Calculated properties

DFT-PBEsol predicts that the point defect v_S⁰ in cubic lithium sulfide (48-site supercell, μ_S at the S-rich limit) has a defect formation enthalpy ΔHf of 4.7 eV.

DFT-PBE predicts that the point defect Bi_Cu⁰ in intermetallic BiCu [P63/mmc, hexagonal] (32-site supercell, μ_Bi at the Bi-rich limit) has a defect formation enthalpy ΔHf of 1.5 eV.

DFT-r2SCAN predicts that the point defect v_Ta⁰ in Ta3Ni2Si (tantalum nickel silicide) [Fd-3m, cubic] (relative to the pure elements, supercell of 24 atoms) (remark: doubtful: it includes the strain energy of another functional's geometry) has a defect formation enthalpy ΔHf of 2.4 eV.

SevenNet-0 (machine-learned potential) gives the point defect v_Mg⁰ (7-fold site) in Mg3Sb2 (magnesium antimonide) [P-3m1, trigonal] (30-site supercell, μ_Mg at the Mg-rich limit) a defect formation enthalpy ΔHf of 0.8 eV.

MACE-MPA-0 (machine-learned potential) gives a neutral Nb vacancy in Nb2CO [R-3m] (28-atom cell, from the pure elements) a defect formation enthalpy ΔHf of 1.0 eV.

MACE-MPA-0 (machine-learned potential) predicts that the point defect v_Si⁰ (site 1 of 3) in open-framework silicon (Si24) (relative to the pure elements, supercell of 60 atoms) has a defect formation enthalpy ΔHf of 2.4 eV.

PET-OMat-S (machine-learned potential) gives the point defect Fe_As⁰ in löllingite (iron diarsenide) (24-site supercell, μ_As at the As-rich limit) a defect formation enthalpy ΔHf of 3.0 eV.

PBE+rVV10L gives a neutral H interstitial in InAlN2 [Cm] (under +1% of biaxial strain in the (10-10) plane (on the ordered crystal's own axes), 32-atom cell, from the pure elements) (remark: doubtful: it includes the strain energy of another functional's geometry) a defect formation enthalpy ΔHf of 1.4 eV.